formula; symmetry; system; method; remark; result
amorphous multicomponent oxide with In, Ga and Zn cations in a mole ratio of 4:2:3; -; "O atom (bonded to 4 In; 2.92 Å from the defect) at an O vacancy (charge +2; the missing O was bonded to 1 In, 1 Ga and 1 Zn; nearest metals In at 2.3 Å, Zn at 2.7 Å, Zn at 2.7 Å, Ga at 3.2 Å and Ga at 3.4 Å)"; HSE06 on r2SCAN geometries; "such values missed their lab check; a learned potential made the glass; includes a lasting rearrangement of the glass"; ¹⁷O QCC (C_Q) 3.05 MHz
rhombohedral lanthanum aluminate; -; vanadium-for-Al substitution, in its lowest form at each charge; HSE06; "rough, as the host's stress is far from linear; the supercell may bias an open shell's anisotropy; a doubtful electronic state; not checked against measurements"; "defect level E(+1/0) − E_v, hydrostatic strain with ΔV/V₀ = -1.5% 2.796 eV; defect level E(+1/0) − E_v, hydrostatic strain with ΔV/V₀ = +1.5% 2.684 eV; thermodynamic transition level ε(+1/0) relative to the valence band maximum under +2% biaxial strain in the (001) plane 2.508 eV; ε(+1/0) − E_VBM for the lowest-energy orientation under [100] uniaxial stress at -1% strain 2.675 eV; ε(+1/0) − E_VBM for the lowest-energy orientation under [100] uniaxial stress at +1% strain 2.693 eV"
post-reactive complex in the gas-phase reaction of Pt(CH₂CHCH₂)₂ with HI to give Pt(CH₂CHCH₂)I and CH₃CHCH₂; -; singlet; ωB97M-V//ωB97X-D3(BJ); not checked against measurements; H_rel (298 K, separated reactants as zero) -153.6 kJ/mol
(0001)-oriented β-Si₃N₄ capped with F and NH at respective areal densities of 6.0 and 6.0 per nm²; -; etch step (*N)2(*NH)SiF + HF(g) + HF(g) → (*N)(*NH)SiF2 + *NH + HF(g) (HF breaking the Si-N back bond (to *N), with a second HF as the proton's relay), 1.50 nm² cell; r2SCAN+rVV10; the product has a lower form; Δμ per cell along the outward normal (final minus initial surface, any gaseous product removed) 0.01 e Å
α-phase PdCl₂(110); -; reaction Pd(N2H4)2* + 2 Cl* → Pd vacancy + PdCl2(N2H4)2(g) at a top Pd atom (originally bonded to 4 Cl), 1.55 nm² cell; r2SCAN+rVV10; not checked against measurements; desorption energy (E_des) of the etch product 3.78 eV
Si(100)-(2×1):Br with one Br on each dimer atom; -; etch step (*Si)2(*SiBr)SiBr + Cl(g) → (*Si)2SiBrCl + *SiBr• (Cl• breaking the Si-Si dimer bond), 1.18 nm² cell; transition-state theory on RPBE//r2SCAN+rVV10; "r2SCAN+rVV10 missed its lab check on barriers; a barrierless path may exist; semilocal DFT tends to lower or remove radicals' barriers; without the halogen atom's spin-orbit coupling"; "log10 of the rate per empty site in s⁻¹ for gas-phase reactant at 1 Torr crossing the barrier at 25 °C -2.7; log10 of the rate per empty site in s⁻¹ for gas-phase reactant at 1 Torr crossing the barrier at 250 °C 0.3; log10 of the rate per empty site in s⁻¹ for gas-phase reactant at 1 Torr crossing the barrier at 600 °C 2.0"
N substituting for Si near the interface between Si₂N₂O and Si(001); -; 3.9 Å into the Si from interface 1; r2SCAN; "one site in one model; one charge is only metastable; the same calculation in HSE06 missed its lab check"; ε(+1/0) − E_VBM, Si -0.56 eV
Mo substituting for Co at the coincidence interface of Si-terminated CoSi2(111) with Ru(0001); -; one solute atom per 0.86 nm², matched at 7:13 surface cells, rotated by 5.2°, Ru strained by 2% and 2%; PBEsol; "the same calculation in r2SCAN missed its lab check; an idealized interface, with no sites tried inside the Ru; the conductor would break within itself first"; change in ideal work of separation per segregant atom, Rice-Wang thermodynamic model, segregant on the CoSi₂ fracture surface (negative if embrittling) 1.08 eV
(0001) face of hexagonal-phase La₂O₃ after hydroxylation, with OH at an areal density of 10.0 nm⁻²; -; "surface O atom (bonded to H and 2 La, and to C of the adsorbate; donating an H bond to O; 0.1 Å above the adsorbate-free surface's top heavy atom) beside intact adsorbed HCOOH, coverage 0.83 per nm²"; r2SCAN on r2SCAN+rVV10 geometries; "one of several forms of this termination; the surface is metastable, as it has a lower form; at best metastable, as a reacted form is lower; a bond of the surface opens"; ground-state q_Bader(O) -1.22 e
carbon (C); Fd-3m; substitutional Y impurity (Y_C), charge 0, spin 1/2, about Cs symmetry, nucleus: C with 4 C at 1.51 to 1.56 Å, 2.2 Å from the atom with the most spin, mean of 2 alike; HSE06; -; "¹³C isotropic hyperfine parameter a_iso 26.1 MHz; b(¹³C) (where A∥ = a + 2b) 2.68 MHz; spin density integrated over the atom's Voronoi cell 0.022 electrons; atomic s spin population ρ_s (PAW sphere) 0.004 electrons; p-projected spin magnetization within the atom's PAW sphere 0.012 electrons"
an O vacancy with added 2 H near the interface of Al2O3 on Al0.25Ga0.75N(0001); -; 0.8 Å into the amorphous Al2O3 from interface 1, the Ga face, (0001), of Al0.25Ga0.75N against Al2O3; r2SCAN; "one site in one model; a nearby site is lower; a lower state of another sort isn't counted; a lower structure may be missing; the passivant doesn't stay bonded at the defect; includes a wider rearrangement of the stack; its depth differs with its charge; not checked against measurements"; E_b relative to 2 isolated H atoms (E_b > 0 if bound), E_F at the valence band maximum of Al₀.₂₅Ga₀.₇₅N 7.06 eV
the aqueous cleavage of the B-O bond of B(OH)2-OSi(OH)3 (a cluster model of borosilicate glass) by water; -; 6 further explicit waters, in pure water, associative path; PBE0-D3(BJ)/SMD//B3LYP-D4; this method missed its lab check; "Gibbs free energy of the reactant complex relative to the separated reactants at 25 °C 0.4 kJ/mol; ΔG‡(TS1) vs. separated reactants (B–O formation, 25 °C) 33.5 kJ/mol; Gibbs free energy at 25 °C of adduct intermediate Int1 referenced to the infinitely separated reactants 22.9 kJ/mol; G(INT2, adduct) − G(separated reactants) at 25 °C 23.2 kJ/mol; G(TS3, H transfer) − G(isolated reactants) at 25 °C 35.4 kJ/mol; Gibbs free energy of the third intermediate (adduct) relative to the separated reactants at 25 °C 35.7 kJ/mol"